crystal, space group, case, theory, remark, IP [eV]
CI2Y2, P-3m1, "two-dimensional crystal, 3 monolayers", optB86b-vdW, -, 5.20
PtS10Sn4, C2/m, "two-dimensional crystal, 2 monolayers", N12, -, 6.35
Mo3S2Se8W2, -, two-dimensional crystal, r2SCAN meta-GGA, -, 5.57
(110) Pb2S3SeSn2 surface, P4mm, film thickness 5.9 Å, DFT-LDA, -, 4.78
(110) AgCaLaTe3 surface, P21/m, film thickness 7.7 Å, HSE12s, -, 4.83
tellurium disulfide (TeS2), C2, "two-dimensional crystal, 4 monolayers", r²SCAN+D3(BJ), -, 5.56
Al2B4N5P, R3, "two-dimensional crystal, 1L nanosheet", HSE12s, doubtful, 6.18
(100) KLiTe2Zn surface, I-4m2, film thickness 4.3 Å, HSEsol, -, 5.12
(11-20) SSe2Sr3 surface, P-3m1, film thickness 8.7 Å, r²SCAN+D3(BJ)-ATM, -, 4.35
Ga4AlSb5, I-4, "(100) surface, 4.8 Å film", HSE06 hybrid DFT, -, 4.61
(001) InN3Sc2 surface, Cmcm, film thickness 6.8 Å, DFT (PBEsol), -, 4.20
SrZnO2, R-3m, "(11-20) surface, 7.6 Å film", r2SCAN meta-GGA, -, 4.79